DFT results

| crystal | symmetry | system | functional | result |
|---|---|---|---|---|
| trigonal NaTlMoCl6 | P-31c | - | r2SCAN+U+rVV10 | average volume per atom 29.1 Å³ per atom |
| Co2CuGe2 | Pmma | - | r²SCAN | average volume per atom 12.6 Å³ per atom |
| LaSiP3 | P21/c | - | r2SCAN with spin–orbit coupling | r2SCAN+SOC band gap 0.96 eV |
| orthorhombic LaY2Ag4Sn4 | Immm | - | r²SCAN | calculated E_g^SOC 0.00 eV |
| ZrMo2O8 | C2/c | - | r2SCAN with spin–orbit coupling | spin splitting of the valence band 0.00 meV; linear-in-k valence-band spin-splitting parameter 0.00 eV Å; SOC-induced conduction-band spin splitting 0.00 meV; conduction-band spin-splitting coefficient α 0.00 eV Å |
| Sr4Nb3O10 | I4/mmm | - | r²SCAN | g(E_F) 0.24 per eV per atom |
| monoclinic Ca6Bi3P | P2_1/c | - | r²SCAN | band gap E_g neglecting spin-orbit coupling (r2SCAN) 1.05 eV |
| monoclinic WPd2Pt2 | C2/m | - | r²SCAN | N(E_F) with SOC 0.69 per eV per atom |
| Np2Se5 | P42/nmc | 237Np Mössbauer spectrum | r²SCAN | Np IS vs. NpAl2 19 mm/s |
| monoclinic Ag2CrO5 | C2/c | - | r²SCAN | Ag 4d orbital occupancy per atom 9.4; centroid of the occupied Ag 4d PDOS (E_VBM = 0) -3.36 eV; Cr 3d orbital occupancy per atom 3.9; centroid of the occupied Cr 3d PDOS (E_VBM = 0) -4.88 eV; O 2p orbital occupancy per atom 4.8; centroid of the occupied O 2p PDOS (E_VBM = 0) -3.66 eV |
| RbI4Br | P-1 | - | r2SCAN+rVV10 | shortest I–I bond length 2.81 Å; nearest-neighbour bond length d(I–Br) 2.88 Å; nearest-neighbour bond length d(Rb–Br) 3.40 Å |
| rhombohedral KTiS2 | R3m | - | r²SCAN | elastic stiffness C11 107 GPa; elastic stiffness C12 33.6 GPa; elastic stiffness C13 30.1 GPa; elastic stiffness C33 125 GPa; elastic stiffness C44 33.6 GPa; elastic stiffness C14 -1.7 GPa |